Calculated properties

compound  symmetry  case  functional  remark  result
RuCp2 adsorbed on bare RuAl(110)  -  coverage 1.00 per nm², intact  r²SCAN+rVV10  this method missed its lab check; at best metastable, as a reacted form is lower in r2SCAN+rVV10  adsorption energy (negative if bound) -0.97 eV
the reaction Mo(CO)* → Mo* + CO* on Si-terminated hexagonal MoSi2(10-11)  -  -  harmonic transition-state theory on RPBE//rev-vdW-DF2  an earlier saddle may be higher  log10 of the forward rate constant in s⁻¹ (200 °C) -2.0; log10 of the forward rate constant in s⁻¹ (300 °C) 0.5; log10 of the forward rate constant in s⁻¹ (400 °C) 2.3; log10 of the backward rate constant in s⁻¹ (300 °C, per site at unit coverages) 4.4
[MoCl6]²⁻ in aqueous solution  -  S = 1 state in an octahedral environment  B3LYP-D4/C-PCM with 12 explicit outer waters  a species may have a lower form  mean bond length from Mo to Cl 2.415 Å; number of hydrogen bonds donated to the outer waters 0.00; number of hydrogen bonds accepted from the outer waters 8
the gas-phase ion-pair formation e⁻ + ZnMe2(NH3) → ZnMe(NH3)⁺ + CH3⁻ + e⁻  -  -  B2GP-PLYP-D3(BJ)//ωB97X-D3(BJ)  not checked against measurements  thermochemical threshold energy at 0 K 8.08 eV
4H-SiC  P63mc  B on C's site next to B on C's site, 4H polytype, charge -1, spin 1/2, on the quasi-cubic site of C and the quasi-cubic site of C, about Cs symmetry  HSE06 hybrid DFT  -  net spin on all the B atoms 0.47 electrons; net spin on all the C atoms 0.26 electrons; net spin on all the Si atoms 0.27 electrons
reactant complex of the gas-phase ligand exchange Cu(iPr-amd) + Al(CH3)2Cl → CuCl + Al(iPr-amd)(CH3)2  -  singlet; iPr-amd: N,N'-diisopropylacetamidinate  ωB97X-D3(BJ)  -  entropy at 298 K and 1 bar relative to the separated reactants -212.2 J/(mol K); Cu-Al distance (additional bond between the two reactants) 2.40 Å; Cu-Al Mayer bond order (additional bond between the two reactants) 0.24; Cu-C distance (additional bond between the two reactants) 1.99 Å; Cu-C Mayer bond order (additional bond between the two reactants) 0.67; Cu-H distance (additional bond between the two reactants) 2.05 Å
pristine cobalt (0001) substrate  -  surface Co atom (bonded to 9 Co, and to F of the adsorbate; 0.1 Å above the adsorbate-free surface's top heavy atom; one of 4 alike) beside reacted XeF2 (split into Xe (with no bond to the surface) and 2 × F (on Co)), surface coverage 1.19 nm⁻²  PBEsol ΔSCF on r²SCAN+rVV10 geometries  its lab check passed, but had no case like this; other products may be lower; about the mean of a spin-split line  core-level Co 2p3/2 binding-energy shift (relative to the substrate's own line) -0.20 eV
amorphous 2:3:1 indium-gallium-zinc oxide  -  Zn atom (bonded to 4 O at 1.94 to 2.05 Å), no defects, quench #1  LAK on r²SCAN geometries  such values missed their lab check; a learned potential made the glass  quadrupole coupling C_Q of ⁶⁷Zn 30.9 MHz
amorphous Al2O3 with 7.2 OH per nm²  -  Ru atom (bonded to 8 C) of intact adsorbed RuCpEt(CO)2, coverage 0.90 per nm²  PBEsol ΔSCF on r²SCAN+rVV10 geometries  not checked against measurements; one small patch, and a learned potential made the glass; the surface is metastable, as it has a lower form; less sure for a transition metal in a compound  core-level Ru 3d5/2 binding-energy shift (relative to Ru bonded to 8 C in gaseous RuCpEt(CO)2) -0.11 eV
germanium at the coincidence-lattice interface of copper (111) with the nitrogen-terminated (111) face of TiN  -  one solute per 0.66 nm² of interface, lattice-matched at 4:3 surface cells with a 30° twist, mismatch strain of -2.4% and -2.4% taken up by TiN  r2SCAN meta-GGA  this method missed its lab check; an idealized interface, with no sites tried inside the TiN  Rice-Wang change in the work of separation per solute atom (negative if embrittling) (solute on the TiN fracture surface) -1.77 eV; change in the work of separation per area (solute on the TiN fracture surface) -0.43 J/m²
amorphous AlF3  -  reaction Al(HCOO)2* + F* → Al vacancy + AlF(HCOO)2(g) at a top Al atom (originally bonded to 5 F), 1.39 nm² slab cell  rev-vdW-DF2//r²SCAN+rVV10  not checked against measurements; a state may be metastable; one site of one small amorphous model  desorption energy of the etch product 3.60 eV
lone Co adatom on Mo(110) with Co substituting for one in four surface-layer atoms  -  -  transition-state theory on PBEsol  not checked against measurements; the added element's arrangement is assumed; the prefactor is assumed, and may be tenfold off  rate per path of exchange with a surface atom (25 °C) 15000 s⁻¹; rate per path of exchange with a surface atom (100 °C) 700000 s⁻¹; rate per path of exchange with a surface atom (250 °C) 5.8e+07 s⁻¹; rate per path of exchange with a surface atom (400 °C) 6.7e+08 s⁻¹